| Crystal | Space group | Functional | Result | expt. |
|---|---|---|---|---|
| CuF12K4Mg3 | No. 229 | r²SCAN | energy separation to the next valence band of the same spin 0.88 eV; energy distance to the opposite-spin VBM 0.73 eV | - |
| F9PbTl3Zn2 | No. 164 | r²SCAN | hole eff. mass (ab plane) 1.4 mₑ; hole effective mass along the c axis 1.2 mₑ | - |
| Au3CsF12Na4 | No. 204 | r²SCAN | g(E_F) 0.76 per eV per atom | - |
| F6RaRe | No. 166 | r²SCAN | size of the spin moment per rhenium atom with spin-orbit interaction included 1.45 μ_B; total spin magnetization with SOC 2.95 μB per formula unit | - |
| AsCu12S16Sb3 | No. 38 | HSE06 | calculated energy gap 0.48 eV | - |
| BiKLi2 | No. 59 | r2SCAN+rVV10 | NN Li–Bi separation 2.86 angstrom; NN K–Li separation 3.53 angstrom | - |
| AcFI2 | No. 160 | r2SCAN with spin–orbit coupling | SOC-induced valence-band spin splitting 0.00 meV; conduction-band spin splitting 0.00 meV | - |
| Cl6CrRh | No. 5 | r2SCAN+U+rVV10 | electron effective mass parallel to the layers 5.5 mₑ; electron density-of-states effective mass 5.8 mₑ; effective conduction band density of states (300 K) 3.5e+20 per cm³; energy difference from the first conduction band to the next with the same spin 0.03 eV; opposite-spin CB edge relative to the overall CB minimum 0.04 eV; effective mass of holes 3.4 mₑ | - |
| InMg5Ni6 | No. 65 | r²SCAN | mean Mg Bader volume 5.4 Å^3; mean Ni Bader volume 20.4 Å^3; mean In Bader volume 18.1 Å^3 | - |
| CdCu2GeS2Te2 | No. 42 | r2SCAN shifted to the HSE06 gap | a-axis refractive index at 589 nm 3.16; real part of the refractive index for E ∥ b at 589 nm 3.67; refractive index along the c axis at 589 nm 3.91 | - |
| CoLa2Ni3 | No. 166 | r²SCAN | V/N 16.3 Å³/atom | - |
| C4CuTi6 | No. 63 | r²SCAN | g(E_F) 0.37 per eV per atom | - |
| C10H17BN4O5 | No. 4 | r2SCAN+rVV10 | n(O 2p) per atom summed over filled states 4.7; occupied O 2p band center relative to the valence band maximum -3.40 eV; n(N 2p) per atom summed over filled states 3.6; occupied N 2p band center relative to the valence band maximum -4.64 eV | - |
| NiRhW2 | No. 25 | r²SCAN | bulk modulus B 298 GPa | - |
| CoNiPt6 | No. 123 | r²SCAN | real part ε_1 of the complex permittivity for 633 nm light -16; dielectric loss factor ε″ at 633 nm wavelength 27 | - |
| Cu2HgSe4Sn | No. 31 | r2SCAN+rVV10 | n(Cu 3d) per atom summed over filled states 9.8; occupied Cu 3d band center relative to the Fermi level -2.06 eV; n(Hg 5d) per atom summed over filled states 10; occupied Hg 5d band center relative to the Fermi level -7.35 eV; n(Sn 5s) per atom summed over filled states 1.3; occupied Sn 5s band center relative to the Fermi level -8.65 eV | - |
| Os3Pu5 | No. 140 | r²SCAN | size of the spin moment per osmium atom with spin-orbit interaction included 0.55 μ_B; total spin magnetization with SOC 23.72 μB per formula unit | - |
| MnAg2Au | I4/mmm | r²SCAN | 3d-projected local density of states at the Fermi level per eV per manganese atom 0.29; 4d-projected local density of states at the Fermi level per eV per silver atom 0.040; 5d-projected local density of states at the Fermi level per eV per gold atom 0.050 | - |
| Al2BiGa4 | No. 12 | r²SCAN | n(Ga 4s) per atom summed over filled states 1.2; occupied Ga 4s band center relative to the Fermi level -5.65 eV; n(Ga 4p) per atom summed over filled states 1.9; occupied Ga 4p band center relative to the Fermi level -3.97 eV; n(Al 3p) per atom summed over filled states 1.9; occupied Al 3p band center relative to the Fermi level -4.48 eV | - |
| β′-molybdic anhydride | No. 14 | r2SCAN shifted to the HSE06 gap | refractive index at 589 nm normal to the ab plane 2.41; real part of the refractive index for E ∥ b at 589 nm 2.46; a-axis refractive index at 589 nm 2.66 | MoO3 (Pnma): refractive index = 2.3 |
| Al3Ni12W | No. 123 | r²SCAN | ω_p 2.10 eV; rms band velocity at the Fermi level 2.33 ×10⁵ m/s; ρλ 33.5 ×10⁻¹⁶ Ω m²; lowest plasma frequency ω_p 1.50 eV; plasma frequency along the direction where it is highest 2.34 eV; ρ_0λ along the best axis 26.9 ×10⁻¹⁶ Ω m² | - |
| Ag2Ca3Mg | No. 123 | r²SCAN | elastic tensor component C11 54.1 GPa; elastic tensor component C12 23.1 GPa; elastic tensor component C13 27.2 GPa; elastic tensor component C33 40.1 GPa; elastic tensor component C44 18.1 GPa; elastic tensor component C66 15.2 GPa | - |
| NaBaTbCl6 | P-31c | r2SCAN+rVV10 | hole eff. mass (ab plane) 15 mₑ; hole effective mass along the c axis 3.5 mₑ | - |
| Ga4La2Pd3Si | No. 115 | r²SCAN | CIELAB lightness 79; a* (CIELAB colour) 0.00; yellowness (b*) 5; C* (CIELAB color) 5 | - |